Compound  Space group  Functional  Result
C15H16BrNO5  P-1  r2SCAN+rVV10 shifted to the HSE06 gap  long-wavelength limit of the optical refractive index n∞ 1.71; electronic contribution to the dielectric constant 2.92; optical constant n at 589 nm 1.75; double refraction at long wavelengths 0.241; birefringence at 589 nm 0.276; Abbe number 27
CsCr5Se8  C2/m  r2SCAN  Cs 5p electron count per atom (filled states) 6.0; mean energy of the filled cesium 5p states measured from the valence band edge -8.81 eV; Cr 3d electron count per atom (filled states) 4.7; mean energy of the filled chromium 3d states measured from the valence band edge -2.30 eV; Se 4p electron count per atom (filled states) 4.7; mean energy of the filled selenium 4p states measured from the valence band edge -2.95 eV
BiIn3Se6  P21/m  HSE06  computed min. direct gap 1.72 eV; computed band gap with SOC 1.43 eV; computed minimum vertical band gap in the presence of SOC 1.46 eV
FeCoGe4  Cmmm  r2SCAN  Fermi-level DOS projected onto Fe 3d orbitals (per eV per Fe atom) 0.45; Fermi-level DOS projected onto Co 3d orbitals (per eV per Co atom) 0.21; Fermi-level DOS projected onto Ge 4s orbitals (per eV per Ge atom) 0.018; Fermi-level DOS projected onto Ge 4p orbitals (per eV per Ge atom) 0.11
Rb4CaU3S12  Im-3m  HSE06  computed band gap 1.27 eV
YIn(AsO4)2  I-4m2  r2SCAN  electron band mass 0.38 m_0
Sr2CuNSe  P4/mmm  r2SCAN  basal-plane hole effective mass 1.1 m_0; hole effective mass along [001] 0.46 m_0
YCoNi2  R-3m  r2SCAN  EFG Vzz (Ni) -2.05 ×10²¹ V/m²; EFG asymmetry parameter η at the Ni site 0.83; magnitude of e²qQ/h at the Ni site 8.03 MHz; highest nuclear quadrupole resonance frequency of nickel 4.46 MHz
Na2Mn3Cl8  R-3m  r2SCAN+U  me* in the ab plane 2.0 m_0
SrLaAuGe  F-43m  r2SCAN  average Bader volume per Sr atom 18.8 Å³; average Bader volume per La atom 23.9 Å³; average Bader volume per Au atom 32.3 Å³; average Bader volume per Ge atom 34.0 Å³
Ca2PdZn4Ga3  P-4m2  r2SCAN  ħω_p (intraband, unscreened) 5.28 eV; lowest principal unscreened plasma frequency 4.07 eV; lowest plasmon energy 12.78 eV; localized surface plasmon resonance quality factor −ε1/ε2 at 633 nm 0.51; absorptance averaged over the solar spectrum in the opaque limit 32 %; visible light transmission (VLT) through a 10 nm film 27 %
RbCoNbS3  P21/m  r2SCAN  magnetic moment per atom 0.00 μ_B/atom
Ca8Ga2Sn  C2/m  r2SCAN  slope of ln(magnetic moment) vs. ln(volume) 1.24; bulk modulus 26.5 GPa
LaIrPdSb2  P4/nmm  r2SCAN  La 5d electron count per atom (filled states) 2.1; mean energy of the filled lanthanum 5d states measured from the Fermi level -2.49 eV; La 4f electron count per atom (filled states) 0.2; mean energy of the filled lanthanum 4f states measured from the Fermi level -1.68 eV; Ir 5d electron count per atom (filled states) 8.2; mean energy of the filled iridium 5d states measured from the Fermi level -3.12 eV
CaAc4Se7  Cm  r2SCAN+rVV10  volume 31.8 Å³ per atom
ordered K0.4Na0.6H  C2/m  r2SCAN + spin-orbit coupling  spin splitting of the valence band 0.00 meV; valence-band spin-splitting coefficient α 0.00 eV Å; conduction-band spin splitting 0.00 meV; CB spin-splitting coefficient α 0.00 eV Å